CeC3O6H3 in R3m, neutral native C interstitial (C_i), 26-atom host supercell, chemical potentials taken from the elemental phases
functional: PBEsol
defect formation energy: 2.77 eV

KNaPdS2 in Cmc21, neutral Pd-site vacancy (V_Pd), 50-atom host supercell, chemical potentials taken from the elemental phases
functional: r2SCAN
defect formation energy: 3.11 eV

Mg2Au2Ag in P4/mbm, neutral Au-on-Mg antisite, 30-atom cell, from the pure elements
functional: HSE06
remark: doubtful: it includes the strain energy of another functional's geometry
defect formation energy: 1.04 eV

Ta3Nb3AsP5 in Cm, neutral P-on-Ta antisite (site 1 of 3), 36-atom cell, from the pure elements
functional: MS-B86bl
remark: doubtful: it includes the strain energy of another functional's geometry
defect formation energy: 4.08 eV

Sc6Ag5Cu in Immm, neutral Ag vacancy (next to 6 Ag and 8 Sc), 24-atom cell, from the pure elements
functional: r2SCAN
defect formation energy: 1.44 eV

Sr8ZnBi5 in I-4, neutral H interstitial (H_i), 28-atom host supercell, chemical potentials taken from the elemental phases
functional: optPBE-vdW
remark: doubtful: it includes the strain energy of another functional's geometry
defect formation energy: -0.54 eV

WMo3S2Te6 in Cm, neutral S vacancy (next to 3 Mo), 24-atom cell, from the pure elements
functional: rVV10
defect formation energy: 3.47 eV

Hf4ZrTiN6 in P3, neutral Hf-site vacancy (V_Hf) (site 1 of 2), 36-atom host supercell, chemical potentials taken from the elemental phases
functional: r2SCAN+SOC
remark: doubtful: it includes the strain energy of another functional's geometry
defect formation energy: 3.52 eV

ordered Mg0.75Zn0.25O in C2/c, neutral Mg-site vacancy (V_Mg) (site 1 of 2), 32-atom host supercell, chemical potentials taken from the elemental phases
functional: MACE-MPA-0+D3(BJ) (machine-learned potential)
defect formation energy: 6.88 eV

Au12AgIn3 in Amm2, neutral In vacancy (site 2 of 2), 32-atom cell, from the pure elements
functional: PBEsol
defect formation energy: 1.29 eV

Cs3GeF7 in P4/mbm, neutral Cs-site vacancy (V_Cs) (10-fold site), 44-atom host supercell, chemical potentials taken from the elemental phases
functional: SevenNet-0 (machine-learned potential)
defect formation energy: 4.06 eV

In2Al3BAs6 in Cm, neutral Al-site vacancy (V_Al) (site 1 of 3), 36-atom host supercell, chemical potentials taken from the elemental phases
functional: r2SCAN
defect formation energy: 3.94 eV

Rb2Sn2O3 in R-3m, neutral O-site vacancy (V_O), 28-atom host supercell, chemical potentials taken from the elemental phases
functional: LDA
remark: doubtful: it includes the strain energy of another functional's geometry
defect formation energy: 4.33 eV

CuGe2P3 in Imm2, neutral Cu-site vacancy (V_Cu), 30-atom host supercell, chemical potentials taken from the elemental phases
functional: HSE06
remark: doubtful: it includes the strain energy of another functional's geometry
defect formation energy: 1.56 eV

SnGeTe3 in P-31m, neutral Sn vacancy, 30-atom cell, from the pure elements
functional: rVV10
defect formation energy: 1.80 eV

CuSbSe in Pnma, neutral Cu-site vacancy (V_Cu), 24-atom host supercell, chemical potentials taken from the elemental phases
functional: r2SCAN
remark: doubtful
defect formation energy: 0.14 eV

MgPt6Al in P4/mmm, neutral antisite Pt on the Al sublattice (Pt_Al), 32-atom host supercell, chemical potentials taken from the elemental phases
functional: HSE06
remark: doubtful: it includes the strain energy of another functional's geometry
defect formation energy: 3.81 eV

SrPd3Au2 in P6/mmm, neutral native Sr interstitial (Sr_i), 36-atom host supercell, chemical potentials taken from the elemental phases
functional: PBEsol
defect formation energy: -0.17 eV

Sn2GeS3Se3 in P3m1, neutral native Sn interstitial (Sn_i), 36-atom host supercell, chemical potentials taken from the elemental phases
functional: optB88-vdW
remark: doubtful
defect formation energy: -0.59 eV

SrLaTi2O6 in I-42m, neutral Ti-site vacancy (V_Ti), 40-atom host supercell, chemical potentials taken from the elemental phases
functional: PBEsol
defect formation energy: 4.28 eV

Gd3CuSnS7 in P63, neutral S-site vacancy (V_S) (site 1 of 3), 24-atom host supercell, chemical potentials taken from the elemental phases
functional: r2SCAN
remark: doubtful: it includes the strain energy of another functional's geometry
defect formation energy: 1.48 eV

ScTeI in P3m1, neutral antisite Te on the I sublattice (Te_I), 27-atom host supercell, chemical potentials taken from the elemental phases
functional: vdW-DF-C09
remark: doubtful: it includes the strain energy of another functional's geometry
defect formation energy: 1.87 eV

ScPS4, neutral S-site vacancy (V_S) (site 2 of 4) in a sheet, 36-atom host supercell, chemical potentials taken from the elemental phases
functional: PBEsol
defect formation energy: 1.27 eV

MgLaAgSi2 in I-4m2, neutral Ag vacancy, 25-atom cell, from the pure elements
functional: HSE06
remark: doubtful: it includes the strain energy of another functional's geometry
defect formation energy: 1.22 eV

TiSi3O8 in Pmmm, neutral O vacancy (site 4 of 4), 36-atom cell, from the pure elements
functional: HSE06
remark: doubtful: it includes the strain energy of another functional's geometry
defect formation energy: 5.17 eV

WPt6In in P4/mmm, neutral W vacancy, 32-atom cell, from the pure elements
functional: r2SCAN+SOC
remark: doubtful: it includes the strain energy of another functional's geometry
defect formation energy: 0.02 eV

TiCu2Al in P63/mmc, neutral Cu-site vacancy (V_Cu), 32-atom host supercell, chemical potentials taken from the elemental phases
functional: rev-vdW-DF2
remark: doubtful: it includes the strain energy of another functional's geometry
defect formation energy: 1.32 eV

Sn8Si7C in P1, neutral Sn-site vacancy (V_Sn) (site 2 of 8), 32-atom host supercell, chemical potentials taken from the elemental phases
functional: LDA
remark: doubtful: it includes the strain energy of another functional's geometry
defect formation energy: 1.71 eV

Sc2AgAl2 in P4/mbm, neutral native Al interstitial (Al_i), 30-atom host supercell, chemical potentials taken from the elemental phases
functional: PET-OMat-S (machine-learned potential)
defect formation energy: -0.24 eV

Pb7S5SeTe in Cm, neutral S-site vacancy (V_S) (site 2 of 5), 42-atom host supercell, chemical potentials taken from the elemental phases
functional: r2SCAN
defect formation energy: 2.42 eV

Fr3LuF6 in I4/m, neutral F vacancy (4-fold site), 30-atom cell, from the pure elements
functional: HSE06
remark: doubtful: it includes the strain energy of another functional's geometry
defect formation energy: 6.36 eV

VCrPd6 in P4/mmm, neutral Cr-site vacancy (v_Cr), 32-atom host supercell, chemical potentials taken from the elemental phases
functional: SevenNet-0 (machine-learned potential)
defect formation energy: 0.81 eV